Calculated properties

amorphous Si3N4 surface terminated with 4.3 NH2 and 4.3 NH per nm², etch step (*N)3SiF + HCl(g) → (*N)2SiClF + *NH (HCl breaking the Si-N back bond), site: Si, initial bonds: F 1.61 Å, N 1.74 Å, N 1.74 Å, N 1.75 Å, bond broken: 1.74 Å, cell area: 1.16 nm² / HSE06-D3(BJ)//r2SCAN+rVV10 (remark: r2SCAN+rVV10 missed its lab check on barriers; a higher saddle may lie on the way; a proton is already shared or passed in the adsorbed state; its edge-sharing tetrahedra may be unusually reactive; one patch of a glass that a learned potential made; one site of one small amorphous model; the saddle covers only a later part of the step; the surface is metastable, as it has a lower form) / activation energy E_a with respect to the adsorbed reactant state 2.37 eV
ZrF4(-111) in the β phase, ligand transfer F* + Zn(CH3)2 → CH3* + ZnF(CH3), which hands CH3 to a top Zr atom (originally bonded to 6 F), periodic surface cell, 1.80 nm² in area / ωB97M-V//r2SCAN+rVV10 (remark: r2SCAN+rVV10 missed its lab check on barriers) / energy barrier from the adsorbed state 0.71 eV / E_TS relative to the separated reactants 0.18 eV / reverse barrier from the adsorbed products 0.09 eV / overall barrier including desorption (largest rise from any state to a later one) 1.87 eV